First-principles data

| compound | symmetry | system | method | remark | result |
|---|---|---|---|---|---|
| TaNb4CrN6 | P3m1, No. 156 | +1.6% uniaxial strain along [11-20], other dimensions held | DFT-r2SCAN | - | N(E) within ~0.4 eV of E_F 0.294 states/eV per atom; ΔE vs. the undeformed cell 4.777 meV atom⁻¹; uniaxial stress σ (positive in tension) 9.322 GPa |
| Li4MnCo3O8 | R-3m, No. 166 | -2% biaxial strain in the (0001) plane | DFT-PBE | doubtful | N(E) within ~0.4 eV of E_F 0.270 states/eV per atom |
| Zn2Re2O7 | Fd-3m, No. 227 | - | DFT-PBEsol | - | N(E) within ~0.4 eV of E_F 0.585 states/eV per atom; spin polarization near E_F -2.41 %; maximum spin magnetic moment on a single atom 0.551 μB |
| Mn2PBr | P-6m2, No. 187 | - | rev-vdW-DF2 | - | N(E) within ~0.4 eV of E_F 0.749 states/eV per atom; spin polarization near E_F -55.44 %; maximum spin magnetic moment on a single atom 4.033 μB |
| Be2Cr | P63/mmc | -0.8% biaxial strain in the (10-10) plane | RPBE | doubtful | N(E) within ~0.4 eV of E_F 0.375 states/eV per atom |
| LiCo3Fe3Ge4 | R3m | +1% biaxial strain in the (11-20) plane | DFT-PBE | - | N(E) within ~0.4 eV of E_F 0.858 states/eV per atom; spin polarization near E_F -35.90 %; maximum spin magnetic moment on a single atom 1.936 μB; ΔE vs. the undeformed cell 2.236 meV atom⁻¹; average in-plane normal stress (+ tensile, − compressive) 2.794 GPa |
| MoReSn2S8 | P3m1 | +2.4% uniaxial strain along [11-20], other dimensions held | PBE+D3(BJ) | - | N(E) within ~0.4 eV of E_F 0.215 states/eV per atom; ΔE vs. the undeformed cell 5.473 meV atom⁻¹; uniaxial stress σ (positive in tension) 3.838 GPa |
| TiSnSe4 | Imma, No. 74 | - | DFT-PBEsol | - | N(E) within ~0.4 eV of E_F 0.372 states/eV per atom |